Computed values

At the RPBE//rev-vdW-DF2 level, Ru(10-11) with adsorbed cyclo-C(CH2CH3)CH2CH2CHCH (remark: the same calculation in rev-vdW-DF2 missed its lab check) shows a formation energy w.r.t. CH4(g) + H2(g) of 6.91 eV.
According to HSE, Cl interstitial in amorphous InGaZnO4 (at a site where it rests at charge -1 as a chloride ion, with Cl bonded to Zn at 2.39 Å, In at 2.70 Å, Zn at 2.71 Å, In at 2.83 Å, Fermi level at the conduction band minimum, against ½Cl2) (remark: a learned potential made the glass; not checked against measurements; one site in one model; includes a lasting rearrangement of the glass) has an E_form, charge state -1 of -0.80 eV.
At the r2SCAN+rVV10//rev-vdW-DF2 level, NH2 on Mo(110) with 10.7 preadsorbed O atoms per nm² (1.12 nm² of surface per periodic cell) (remark: the same calculation in rev-vdW-DF2 missed its lab check on clean surfaces; the layer has a lower arrangement that the search missed) shows a formation energy w.r.t. NH3(g) + H2(g) of -1.28 eV and a change in adsorption energy relative to the clean surface (positive = weaker binding) of 0.02 eV.